DFT results

formula & system & theory & greatest force pulling the SiF back [eV/Å] & rise of the SiF at the greatest force [Å] & angle of its flight from the normal (as the SiF comes clear) [degrees] & kinetic energy of its lateral motion (as the SiF comes clear) [eV] & kinetic energy of its rotation and vibration (as the SiF comes clear) [eV] & kinetic energy of the slab (as the SiF comes clear) [eV] \\
\hline
H/Si(100)-(2×1) (1 H per dimer atom, then H → F at 6.8 nm⁻²) & recoil ejection of SiF from the surface, kick along the outward normal to the group SiF as a whole, which has 3 Si-Si bonds to the surface and whose Si lies 1.51 Å below the highest atom, 1.18 nm² cell at 0 K, one trajectory after a recoil of 8.461 eV & r2SCAN molecular dynamics & 4.66 & 1.19 & 28 & 0.20 & 0.09 & 0.83 \\